Computed values

| formula | system | method | remark | result |
|---|---|---|---|---|
| bare Cu(111) | surface Cu atom (bonded to 9 Cu, and to In of the adsorbate; level with the adsorbate-free surface's top heavy atom; one of 3 alike) beside reacted InCl3 (split into ClIn (on Cu) and 2 × Cl (on Cu)), coverage 1.14 per nm² | r²SCAN ΔSCF on r²SCAN+rVV10 geometries | its lab check passed, but had no case like this; other products may be lower | core-level Cu 2p3/2 binding energy (from the Fermi level, calibrated to one measured line) 932.89 eV; core-level Cu 2p3/2 binding-energy shift (relative to the substrate's own line) 0.08 eV; initial-state part of the Cu 2p3/2 shift (relative to the substrate's own line) 0.05 eV; final-state (screening) part of the Cu 2p3/2 shift (relative to the substrate's own line) 0.03 eV |
| Mo(110), with half a layer of O in threefold hollows (2×1) | surface Mo atom (bonded to H, 2 O and 10 Mo; 1.1 Å below the adsorbate-free surface's top heavy atom) beside reacted B2H6 (split into B2H5 (on Mo and O) and H (on Mo)), coverage 0.89 per nm² | r²SCAN ΔSCF on r²SCAN+rVV10 geometries | its lab check passed, but had no case like this; other products may be lower | core-level Mo 3d5/2 binding energy (from the Fermi level, calibrated to one measured line) 228.31 eV; core-level Mo 3d5/2 binding-energy shift (relative to the substrate's own line) 0.42 eV; initial-state part of the Mo 3d5/2 shift (relative to the substrate's own line) 0.51 eV; final-state (screening) part of the Mo 3d5/2 shift (relative to the substrate's own line) -0.09 eV |
| gaseous TiC10H27N3Si, the monomer of Ti2(C6H15NSi)2(NMe2)4 (C6H15NSi has SMILES CC(C)(C)[Si](C)(C)[N-2]) | from the crystal with space group P21/c, 2 formula units per primitive cell | rev-vdW-DF2 | - | dipole moment 3.56 D; lowest harmonic wavenumber 13 cm-1 |
| originally bare rutile-type TiO2(110) slab with 1.7 O nm⁻² removed and 2 Cl added in place of each | lateral cell area of 1.15 nm² | r²SCAN+rVV10 | a rebuilt layer, which a real surface needn't reach; sensitive to the slab's thickness | mean Bader charge before the modification (surface Ti bonded to 1 Cl of the added atoms) 2.33 e; mean Bader charge after the modification (surface Ti bonded to 1 Cl of the added atoms) 2.30 e; mean length of the intact back bonds to O before the modification (surface Ti bonded to 1 Cl of the added atoms) 1.979 Å; mean length of the intact back bonds to O after the modification (surface Ti bonded to 1 Cl of the added atoms) 1.959 Å |
| gas-phase dissociation GeF4(NHMe2) → GeF4 + HNMe2 | - | ωB97M-V//ωB97X-D3(BJ) | not checked against measurements | bond dissociation energy at 0 K 0.99 eV |
| aluminium nitride | Re-for-Al substitution, net charge: +2, number of unpaired electrons: 2 | r2SCAN | - | displacement of Re from the lattice site 0.13 Å |
| the gas-phase dissociative electron attachment e⁻ + SiCl3(OPh) → SiCl2(OPh) + Cl⁻ | - | B2GP-PLYP-D3(BJ)//ωB97X-D3(BJ) | not checked against measurements | thermochemical threshold energy at 0 K 1.24 eV |
| single F-for-O substitution in a low-density model of amorphous InGaZnO4 at 5.24 g/cm³ | at E_F = E_CBM, against ½F2 and ½O2 | HSE06 (relaxed in HSE06) | a learned potential made the glass; not checked against measurements; some of its traps are shallow in r2SCAN, and may ionise in a larger cell | standard deviation over sites of the formation energy (charge -1) 0.37 eV |